Formula  System  Theory  Remark  Result
freestanding Hf$_{0.5}$Zr$_{0.5}$O$_2$ membrane with (010) faces and 6 cation layers, derived from the polar oIII polymorph (Pca2_1)  polar axis c, Hf and Zr in alternate planes, 1×2 cell, bare  r²SCAN+rVV10  not checked against measurements; it may have no barrier to the lower form; only metastable  distance between cation planes 1 and 2, counting from the side with the higher vacuum potential 2.515 Å; distance between cation planes 2 and 3, counting from the side with the higher vacuum potential 2.612 Å; distance between cation planes 3 and 4, counting from the side with the higher vacuum potential 2.414 Å; distance between cation planes 4 and 5, counting from the side with the higher vacuum potential 2.696 Å; distance between cation planes 5 and 6, counting from the side with the higher vacuum potential 2.271 Å
free-standing SnO$_2$(110) thin film (rutile, P42/mnm, 4 cation layers)  2×1 cell, with 1 × (O replaced by 2 Cl) on each face per 43 Å² cell  r²SCAN+rVV10  not checked against measurements  out-of-plane distance between metal-ion layers 1 and 2, numbered from each free surface and averaged over the two 3.373 Å; out-of-plane distance between metal-ion layers 2 and 3, numbered from each free surface and averaged over the two 3.362 Å